| Formula | System | Theory | Shortest adsorbate-to-substrate C–Ir bond distance [Å] | Intra-adsorbate C–H bond length [Å] | max. C-C bond length (adsorbate) [Å] |
|---|---|---|---|---|---|
| CH3C-precovered Ir(111) (6.2 CH3C per nm²) with adsorbed CH2CCH2 | surface cell area 1.61 nm² | rev-vdW-DF2 | 2.05 | 1.10 | 1.46 |